Computed values

We ran r2SCAN+rVV10 on rhombohedral Al₃O₄Cl (#148) and found that its incompressibility is 33 GPa. When hexagonal BaCuP (#194) is calculated with r2SCAN+rVV10, the incompressibility is 66 GPa. We ran r2SCAN+U on monoclinic Mn₅O₈(OH)₂ (#8) and found that its incompressibility is 165 GPa. We ran DFT-r2SCAN on orthorhombic TlYb₂AsTe₄ (#35) and found that its incompressibility is 36 GPa. We ran DFT-r2SCAN on MgAl2O4 spinel (Fd-3m) and found that its incompressibility is 201 GPa. Measurements on MgAl2O4 (Fd-3m) find a bulk modulus of 196.2 GPa. When rhombohedral Sc₂CO (#166) is calculated with DFT-r2SCAN, the incompressibility is 174 GPa. When rhombohedral BeCO₃ (#161) is calculated with r2SCAN+rVV10, the incompressibility is 46 GPa. When AlB2-type YbSi₂ is calculated with DFT-r2SCAN, the incompressibility is 80 GPa. We ran DFT-PBE on CsCl-type TmMg and found that its incompressibility is 45 GPa. We ran DFT-r2SCAN on Zr6RhPd2 (I4/mcm) and found that its incompressibility is 133 GPa. When cubic AuIn₂ (#225) is calculated with DFT-r2SCAN, the incompressibility is 68 GPa. We ran DFT-r2SCAN on tetragonal BaRuZnSb₂ (#129) and found that its incompressibility is 54 GPa.